Q: What does PBE give for Pb6SeTe5 (P2/m) (sheared by +3% between the [100] and [001] axes)?
A: The directional harmonic mean hole mass ⟨1/mh*⟩⁻¹ is 0.116 m0, the elastic strain energy is 3.866 meV per atom and the shear stress is 1.207 GPa.

Q: What does LAK give for Mg3SSe5Zn3 (P3m1) (same cell size and shape as Cd3Zn3SSe5)?
A: The directional harmonic mean hole mass ⟨1/mh*⟩⁻¹ is 0.539 m0.